Simulation summary

Calculations on Pb2ZrHfO6 (space group Fm-3m) with PBE+rVV10L yield a CBM effective mass of 0.27 m_0. Calculations on SnGe2N4 (space group Imma) (+2% biaxial strain in the (001) plane) with DFT (PBEsol) yield a CBM effective mass of 0.14 m_0. Calculations on Al2InGa3As6 (space group P31m) with PBE+D3(BJ) yield a CBM effective mass of 0.05 m_0. Calculations on TiWO5 (space group I4mm) with DFT (PBE) (remark: doubtful) yield a CBM effective mass of 0.37 m_0. With mBJ, we obtain for Y3InAlN5 (space group Cm) a CBM effective mass of 0.80 m_0. Calculations on AlB3P4 (space group P-6m2) with PBE+D3(BJ) yield a CBM effective mass of 0.31 m_0. Calculations on Ba2TiSnO6 (space group P4/mmm) (-1.2% uniaxial strain parallel to [001]) with SCAN yield a CBM effective mass of 0.39 m_0. With DFT (PBE), we obtain for BaSrZr2O6 (space group P4/mmm) a CBM effective mass of 0.48 m_0. With r2SCAN+D3(BJ), we obtain for Mo2SSe2Te (space group P2_1/m) ((001) plane strained biaxially by +2.4%, remaining dimensions unchanged) a CBM effective mass of 0.69 m_0. Calculations on a 2D sheet of ZnHgBr4 with DFT (PBE) (remark: doubtful) yield a CBM effective mass of 0.40 m_0. With vdW-DF-C09, we obtain for BiSeS (space group C2/m) a CBM effective mass of 0.24 m_0. Calculations on KH2N (space group I-4) with DFT (r2SCAN) yield a CBM effective mass of 0.59 m_0. With DFT-LDA, we obtain for In2GaYN4 (space group Pm) (6 GPa) a CBM effective mass of 0.13 m_0. Calculations on YScInN3 (space group P3m1) (+3.6% shear strain between [11-20] and [0001]) with AM05 (remark: doubtful) yield a CBM effective mass of 0.48 m_0. With DFT (PBE), we obtain for ScF3 (space group Pnma) a CBM effective mass of 3.58 m_0. Calculations on cesium strontium trifluoride (space group Pm-3m) with WC yield a CBM effective mass of 0.45 m_0. With DFT (PBEsol), we obtain for Rb2PbSnF6 (space group P4/mmm) (lattice fixed to that of Cs2PbSnF6) a CBM effective mass of 0.43 m_0. With DFT (PBE), we obtain for Lu4ZrO4Se4 (space group C2/m) a CBM effective mass of 0.30 m_0. With DFT-LDA, we obtain for SrCaHf2O6 (space group P4/mmm) a CBM effective mass of 0.47 m_0. With DFT (PBE), we obtain for GaAl3O6 (space group Pm) a CBM effective mass of 0.47 m_0. With PBE+D3, we obtain for LiBaGaP2 (space group I-4m2) (+2% strain along the [001] axis, no transverse cell relaxation) a CBM effective mass of 0.34 m_0. With DFT (PBEsol), we obtain for a 2D sheet of bismuth sulphide (uniaxial ε = +1.5% along the shortest lattice translation) a CBM effective mass of 0.14 m_0. Calculations on ZrO2 (space group P42/nmc) with DFT (r2SCAN) yield a CBM effective mass of 0.84 m_0. With vdW-DF2, we obtain for Zn3Sb2O8 (space group C2/c) a CBM effective mass of 0.29 m_0. Calculations on MoW3Te8 (space group Imm2) with DFT (r2SCAN) (remark: doubtful) yield a CBM effective mass of 0.46 m_0. Calculations on Sc2Ga2AlN5 (space group C2/m) with DFT (r2SCAN) yield a CBM effective mass of 0.51 m_0. With DFT (PBEsol), we obtain for WSnO4 (space group Pnna) ((010) plane strained biaxially by +2.4%) a CBM effective mass of 5.50 m_0. Calculations on Sn2SeTe (space group Pmn2_1) with r2SCAN+rVV10 yield a CBM effective mass of 0.21 m_0. With DFT-LDA, we obtain for wurtzite gallium monophosphide ((10-10) plane strained biaxially by -0.8%) a CBM effective mass of 0.17 m_0. In the lab, unstrained GaP (F-43m) shows an electron mass of 0.254 m_e. Calculations on β-Ge3N4 (space group P63/m) (+0.75% uniaxial strain along [1-100]) with DFT (PBE) yield a CBM effective mass of 0.21 m_0. With DFT (PBE), we obtain for a sheet of Hf2TiSnS8 (+1.5% uniaxial strain in its plane, at right angles to a shortest lattice vector, other dimensions held) a CBM effective mass of 0.37 m_0. With DFT (PBE), we obtain for Ga6AlP2As5 (space group Cm) a CBM effective mass of 0.05 m_0.